DFT results

HSE06 gives NaCs₂SbF₆ [#225] a theoretical minimum direct energy gap of 5.71 eV.
Boltzmann equation in PET-MAD, on a structure that the potential relaxed and DFT didn't gives AcBO₃ [#11] (temperature: 300) a ratio of coherences' conductivity κC to total lattice thermal conductivity at 300 K (Boltzmann equation, machine-learned force field) of 9 %, a MLIP-BTE ratio of four-phonon to total scattering for heat-conducting modes at T = 300 K of 9 % and a thermal-conductivity-weighted median phonon mean free path at 300 K from the BTE with a machine-learning interatomic potential of 14.7 nm.
PBE predicts that Rh₂CrTi [#225] has a heat of formation of -0.38 eV atom⁻¹.
HSE06 gives K₂ClF₆H [#2] a theoretical VBM–CBM gap of 6.06 eV.